DFT results

At the DD-PBE0 on HSE06 geometries level, the tantalum-carbon pair (Ta_Hf–C_O) in ferroelectric orthorhombic HfO2 (charge 0, spin 1/2, on the O site with 3 Hf at a mean 2.10 Å, about C1 symmetry, nucleus: O with 4 Hf at 2.13 to 2.25 Å, 2.83 Å from the atom with the most spin) (remark: this charge is never the stable one; the electron may be partly the host's own) shows an isotropic part of the ¹⁷O hyperfine tensor of -10.7 MHz, an axial component of the ¹⁷O hyperfine tensor, (A∥ − A_iso)/2 of -3.53 MHz, a nuclear quadrupole coupling constant of ¹⁷O of -1.28 MHz and a N↑ − N↓ in the atom's Voronoi cell of 0.025 electrons.